First-principles data

| crystal | space group | functional | ρ × λ (worst axis) [×10⁻¹⁶ Ω m²] |
|---|---|---|---|
| BaSnAsO | P6$_{3}$mc, hexagonal | r2SCAN+rVV10 | 269 |
| BaYAuSi$_{3}$ | Fmmm, orthorhombic | r²SCAN | 32.9 |
| La$_{2}$CoB$_{10}$ | Pbam, orthorhombic | r²SCAN | 33.2 |
| Pd$_{6}$Au$_{5}$Al | Cmmm, orthorhombic | r²SCAN | 13.9 |